First-principles data

1. Cu at the Σ3 (112)[1-10] symmetric tilt grain boundary in bcc Mo, substituting on the most compressed Mo site, one solute atom per 0.73 nm²: r²SCAN (remark: this method missed its lab check) segregation energy ΔE_seg from a bulk Mo substitutional site (negative if bound) 0.06 eV
2. elementary step Mo(PF3)4* + * → Mo(PF3)3* + PF3* on tetragonal MoSi2(112) with Si termination: rev-vdW-DF2 length of the breaking Mo-P bond in the transition state 3.11 Å, magnitude of the imaginary frequency at the transition state in the rigid-slab approximation 74 cm-1, net atomic Bader charges summed over the adsorbate in the transition state -0.19 e, ZPE correction to Ea,fwd -0.04 eV
3. Cu2O(100) with 5.6 bridging OH/nm² (model of native copper oxide), reaction Zr(NMe2)4 → Zr(NMe2)3* + NMe2* (with further changes of bonds; Zr(NMe2)4 = tetrakis(dimethylamido)zirconium), 1.43 nm² supercell: r2SCAN+rVV10 (remark: crowded by its periodic images; the saddle may be that of another motion) Bader charge on the reacting Cu atom in the transition state 0.56 e, Bader charge on the reacting O atom in the transition state -1.24 e, Bader charge on the reacting Zr atom in the transition state 2.46 e, Bader charge on the reacting N atom in the transition state -1.15 e
4. bare Cu(111) slab, methoxo(methyl)bis(methylcyclopentadienyl)hafnium adsorbed on a full inhibitor layer of butylphosphonic acid (bound by BuPO3H2 → PC4H10O3* + ½ H2; 5.4 per nm²), 1.48 nm² supercell: transition-state theory on optB88-vdW//r2SCAN+rVV10 (remark: not checked against measurements; with estimated vibrations) log10[k_des,mol (s⁻¹)] at 150 °C 10.9, log10[k_des,mol (s⁻¹)] at 250 °C 12.4
5. gaseous WF3, name: tungsten trifluoride: PBE0-D3(BJ)//ωB97X-D3(BJ) (remark: the doublet is spin-contaminated, so the true gap may differ much; a ground state's spin is unsure) electronic energy of the S = 1/2 state relative to the S = 3/2 state 0.31 eV
6. one Sn atom on free-standing pristine monolayer GaSe, where it lands: r2SCAN+rVV10 (remark: this method missed its lab check) out-of-plane distance from the center plane of the sheet 4.97 Å
7. gas-phase EI fragmentation pathway TiH2F + e⁻ → TiH2 + F⁺ + 2e⁻: PBE0-D3(BJ)//ωB97X-D3(BJ) (remark: not checked against measurements) thermodynamic threshold (T = 0 K) 23.59 eV
8. missing N atom at the 180° domain boundary on (10-10) in wurtzite-phase GaN, zigzag-type IDB*, defect charge state +3, defect coverage of one per 99 Å² of wall, planar wall displacement: LDA on r2SCAN+rVV10 geometries (remark: not checked against measurements; one structure has almost no gap; uncorrected for its images' field, which can attract the wall) Eb (wall step through the defect, easier direction) 2.304 eV, energy barrier for the DW to step through the point defect, hard direction of motion 3.033 eV, Ea for domain-wall motion past the defect (overall, easy direction) 3.939 eV, Ea for domain-wall motion past the defect (overall, hard direction) 3.943 eV